Computed values

r2SCAN predicts that a primary Ge recoil in SiGe (F4̄3m, No. 216) (bonded to 4 Si, 144-atom cell at 0 K, kicked along [0.17 -1 0.01], 48° from pointing at a bonded neighbour, on a line that passes 1.6 Å from the Si atom 4.3 Å ahead, one trajectory after a recoil of 18.8 eV) (remark: not checked against measurements) has a stored energy of the relaxed damage of 6.86 eV. r²SCAN molecular dynamics predicts that a recoiling Al atom in Al2O3 (corundum structure, bonded to 6 O, 190-atom cell at 0 K, kicked about 3° off [10-10], 37° from pointing at a bonded neighbour, on a line that passes 0.6 Å from the Al atom 2.7 Å ahead) (remark: not checked against measurements) has a total formation energy of the relaxed defects left by a recoil of 88.7 eV of 7.78 eV. HSE06 on r²SCAN geometries gives a recoiling Ge atom in Ge (Fd-3m) (bonded to 4 Ge, 144-atom cell at 0 K, kicked about 3° off [100], 52° from pointing at a bonded neighbour, on a line that passes 1.9 Å from the Ge atom 1.5 Å ahead, one trajectory after a recoil of 17.2 eV) (remark: not checked against measurements) a stored energy of the relaxed damage of 6.43 eV. r²SCAN molecular dynamics predicts that a primary Si recoil in silicon dioxide (α-quartz structure, bonded to 4 O, 180-atom cell at 0 K, kicked along [0.5 0.5 -1 -0.51], 36° from pointing at a bonded neighbour, on a line that passes 0.7 Å from the O atom 3.4 Å ahead) (remark: not checked against measurements) has a total formation energy of the relaxed defects left by a recoil of 39.1 eV of 8.24 eV and a total formation energy of the relaxed defects left by a recoil of 42.8 eV of 14.49 eV. RPBE on r²SCAN geometries predicts that a recoiling N atom in Si3N4 (β-Si3N4 structure, on a threefold axis, bonded to 3 Si, 182-atom cell at 0 K, kicked about 3° off [-1010], 50° from pointing at a bonded neighbour, on a line that passes 1.3 Å from the Si atom 1.1 Å ahead, one trajectory after a recoil of 14.3 eV) (remark: not checked against measurements) has a stored energy of the relaxed damage of 5.84 eV. HSE06 on r²SCAN geometries predicts that a primary N recoil in aluminum nitride (P6₃mc, No. 186) (wurtzite structure, bonded to 4 Al, 192-atom cell at 0 K, kicked about 3° off [000-1], 3° from pointing at a bonded neighbour, on a line that passes 0.1 Å from the Al atom 1.9 Å ahead, one trajectory after a recoil of 117 eV) (remark: not checked against measurements) has a stored energy of the relaxed damage of 11.88 eV.